Task: estimate the rev-vdW-DF2 result for an ordered monolayer of the phosphonic acid C12H11O3P (R-PO(OH)2 → RPO3H* + H*, R = biphenyl-4-yl, H* on a surface anion) on bare rutile SnO2(110) (4.66 molecules per nm², 2 per cell) (remark: this kind of calculation missed its lab check; sensitive to the slab's thickness; such changes were mostly too negative; not every molecule is bonded to the surface; protons moved, so the layer isn't quite the equation's product).
Answer: vacuum level shift ΔE_vac on coating, excluding band bending -2.57 eV

Q: What does optB88-vdW on rev-vdW-DF2 geometries give for an ordered monolayer of the carboxylic acid C13H23F3O2 (R-COOH → RCOO* + H*, R = 12,12,12-trifluorododecyl, H* on a surface anion) on uncoated rutile-phase TiO2(110) (grafting density 3.92 molecules/nm², 3 per simulation cell) (remark: this kind of calculation missed its lab check; sensitive to the slab's thickness; such changes were mostly too negative; not every molecule is bonded to the surface; protons moved, so the layer isn't quite the equation's product)?
A: The vacuum level shift ΔE_vac on coating, excluding band bending is -0.63 eV.